Calculated properties

| compound | system | method | remark | Cl 2p3/2 core ionization energy (relative to the vacuum level of the surface with no adsorbate, calibrated using one experimental peak) [eV] |
|---|---|---|---|---|
| amorphous HfO2 with 6.7 F per nm² | Cl atom (bonded to Mo; one of 2 alike) of intact adsorbed MoO2Cl2, coverage 0.84 per nm² | HSE06 ΔSCF on r2SCAN+rVV10 geometries | its lab check passed, but had no case like this; one small patch, and a learned potential made the glass; the surface is metastable, as it has a lower form; at best metastable, as a reacted form is lower; less sure, as electrons probably drifted into a level that the hole pulls down | 206.14 |